DFT results

monoclinic CuZnP2O7 [C2], F on the O site (F_O) (site 1 of 4), 1 in 28 | PBEsol | substitution energy E_sub: 0.3 eV
hexagonal Mn3SnGe2 [P6/mmm], Pb on the Sn site (Pb_Sn), 1 in 6 | vdW-DF2 (remark: doubtful: it includes the strain energy of another functional's geometry) | substitution energy E_sub: 0.6 eV
tetragonal AuAg2 [I4/mmm], Pd on the Ag site (Pd_Ag), 1 in 18 | r²SCAN+SOC (remark: doubtful) | substitution energy E_sub: -0.4 eV
CsRb2IrO4 [I-4m2], N substituting for O, 1 in 16 | r²SCAN+rVV10 | substitution energy E_sub: 3.2 eV
tetragonal tungsten(VI) oxide [P4/ncc], Bi on the W site (Bi_W), 1 in 8 | r2SCAN | substitution energy E_sub: 8.5 eV
tetragonal strontium metatantalate (SrTa2O6) [P4/mmm], Nb on the Ta site (Nb_Ta), 1 in 8 | r2SCAN (remark: doubtful) | substitution energy E_sub: 0.8 eV
rhombohedral Zr3NbC2N2 [R-3m], Mo on the Nb site (Mo_Nb), 1 in 4 | PBEsol | substitution energy E_sub: 1.3 eV
hexagonal Ti4AuC2As [P-6m2], Li on the Au site (Li_Au), 1 in 4 | HSE06 (remark: doubtful: it includes the strain energy of another functional's geometry) | substitution energy E_sub: 0.8 eV
monoclinic HfTiSe3Te [P21/m], In on the Ti site (In_Ti), 1 in 4 | rVV10 | substitution energy E_sub: 2.4 eV
monoclinic Ba2InSbSe5 [P21], Cl on the Se site (Cl_Se) (next to 1 In and 2 Sb), 1 in 20 | PBEsol (remark: doubtful) | substitution energy E_sub: -0.4 eV
tetragonal Ti3RhZn2 [P4mm], Li on the Zn site (Li_Zn) (next to 1 Rh, 9 Ti and 4 Zn), 1 in 8 | PET-OMat-S (machine-learned potential) | substitution energy E_sub: 1.0 eV
monoclinic Sc3SiS2 [C2/m], In on the Sc site (In_Sc) (site 1 of 2), 1 in 15 | PBEsol | substitution energy E_sub: 3.5 eV
tetragonal MgCdZn2S4 [I-42m], O on the S site (O_S), 1 in 20 | r²SCAN+D3(BJ) | substitution energy E_sub: -0.9 eV
tetragonal MgTiPdIn [P4mm], Cd on the In site (Cd_In), 1 in 8 | optB88-vdW (remark: doubtful: it includes the strain energy of another functional's geometry) | substitution energy E_sub: 0.0 eV
tetragonal Ti2VAu [P42/mmc], Mn on the Ti site (Mn_Ti), 1 in 16 | r2SCAN (remark: doubtful: the cells may be in different spin or electronic states, so their differences needn't come from the stated change) | substitution energy E_sub: 0.1 eV
tetragonal Ni3GeS4 [I-42m], Cr on the Ni site (Cr_Ni) (site 1 of 2), 1 in 12 | PBEsol | substitution energy E_sub: 0.4 eV
rhombohedral Ru2CoCu4Al [R3m], Pd on the Ru site (Pd_Ru) (next to 3 Al, 1 Co, 7 Cu and 3 Ru), 1 in 8 | AM05 (remark: doubtful: it includes the strain energy of another functional's geometry) | substitution energy E_sub: -1.1 eV
NiAs-type titanium monoselenide, Mo on the Ti site (Mo_Ti), 1 in 18 | SevenNet-0 (machine-learned potential) | substitution energy E_sub: 1.6 eV
monoclinic ScRhNiSi3 [C2/m], Sn on the Si site (Sn_Si) (3-fold site), 1 in 24 | r²SCAN+rVV10 | substitution energy E_sub: 0.9 eV
thortveitite-type scandium pyrogermanate, W on the Ge site (W_Ge), 1 in 6 | MS0 (remark: doubtful: it includes the strain energy of another functional's geometry) | substitution energy E_sub: 2.1 eV
cubic Sc4Ir7Ge6 [Im-3m], Si on the Ge site (Si_Ge), 1 in 12 | MS-B86bl (remark: doubtful: it includes the strain energy of another functional's geometry) | substitution energy E_sub: -0.4 eV
monoclinic Ta2NbW4 [Cm], Hf on the Ta site (Hf_Ta) (8-fold site), 1 in 8 | vdW-DF-cx (remark: doubtful: it includes the strain energy of another functional's geometry) | substitution energy E_sub: 0.6 eV
α2-trititanium aluminide, Pb on the Ti site (Pb_Ti), 1 in 18 | HSE06 (remark: doubtful: it includes the strain energy of another functional's geometry) | substitution energy E_sub: 0.9 eV
tetragonal Zr4CuAs [P4/mcc], Pd on the Cu site (Pd_Cu), 1 in 4 | GAM (remark: doubtful: it includes the strain energy of another functional's geometry) | substitution energy E_sub: -0.8 eV